First-principles data

Compound & Symmetry & Theory & Remark & Result \\
\hline
monoclinic BaFeF6 & C2/m & r2SCAN+U & - & mean atomic volume 14 Å^3/atom \\
LiCa2Pt3 & R-3m & rev-vdW-DF2 & - & mean atomic volume 18 Å^3/atom \\
tetragonal TiCl2F & P4_2/mmc & r2SCAN+rVV10 & - & mass density 2.83 g cm⁻³; E_coh 4.65 eV atom⁻¹ \\
orthorhombic Ac2ZrS5 & Pbam & r²SCAN & - & compression modulus 74 GPa \\
CaCuHgF7 & R-3 & r²SCAN & - & mean atomic volume 15 Å^3/atom \\
orthorhombic Be11SiB2C4 & Pmmn & r2SCAN+rVV10 & - & magnetic moment per atom 0.0 μB/atom \\
GdTa4C5 & C2/m & r²SCAN & - & formation energy -0.6 eV atom⁻¹ \\
triclinic Mn3O2(PO4)2 & P-1 & r2SCAN+U & - & maximum local magnetic moment 3.31 Bohr magnetons; μ0M 0.00 T; energy by which FM order is favored over the best competing order -17 meV per magnetic atom \\
tetragonal Li2AgNbO4 & I-42m & r²SCAN & - & calculated band gap 2.6 eV \\
hexagonal Ag2ReI6 & P-62m & r2SCAN+rVV10 & - & mean atomic volume 33 Å^3/atom \\
MnPdO4 & I41md & r²SCAN & - & mass density 6.32 g cm⁻³; E_compound − E_competing phases 29 meV/atom; E_coh 4.31 eV atom⁻¹ \\
rhombohedral BaFeO3 & R3m & r2SCAN+U & - & calculated direct gap Eg^dir 0.95 eV \\
orthorhombic CoS3 & Pnnm & r2SCAN+rVV10 & - & magnetic moment per atom 0.0 μB/atom \\
Ag2ZrGe2O7 & P-1 & r²SCAN & - & mass density 5.67 g cm⁻³; E_coh 5.11 eV atom⁻¹ \\
monoclinic TiCl3 & C2/m & r2SCAN+U+rVV10 & - & maximum spin polarization of the current over all directions 0.0 %; largest altermagnetic band splitting 0.00 eV; average AM spin splitting 0.000 eV \\
tetragonal KHgCl3 & P4/mmm & DD-r2SCANH with spin-orbit coupling & - & offset of the lowest direct gap above the band gap computed with DD-r²SCANH 1.46 eV \\
Na2AgAs & Cmcm & r²SCAN & - & magnetic moment per atom 0.0 μB/atom \\
rhombohedral U2AlC2 & R-3m & r²SCAN & - & mean atomic volume 14 Å^3/atom \\
KGa(CO3)2 & R-3 & r²SCAN & - & formation energy -1.8 eV atom⁻¹ \\
hexagonal La2Rh3Ir3B4 & P6/mmm & r²SCAN & - & magnetic moment per atom 0.0 μB/atom \\
cubic BaMg2F6 & Fd-3m & r²SCAN & - & mean atomic volume 14 Å^3/atom \\
AlCrV2O6 & R3 & r2SCAN+U & - & magnetic moment per atom 0.1 μB/atom \\
orthorhombic Rb2NaLaSb2 & Ibam & r²SCAN & - & mass density 3.75 g cm⁻³; E_coh 2.78 eV atom⁻¹ \\
tetragonal PrPt2O4 & I4_1/a & GGA-PBE & 4f moments left out & magnetic moment per atom 0.0 μB/atom \\